DFT results

r2SCAN + SOC gives Cd3BeTe4 in No. 121 a r²SCAN energy gap with spin-orbit interaction of 1.45 eV.
r2SCAN + SOC gives BSF in No. 38 a r²SCAN energy gap with spin-orbit interaction of 2.95 eV.
r2SCAN + SOC gives Na2Cr2O7 in No. 2 a r²SCAN energy gap with spin-orbit interaction of 2.83 eV.
r2SCAN + SOC predicts that CaBi2O4 in No. 12 has a r²SCAN energy gap with spin-orbit interaction of 2.17 eV.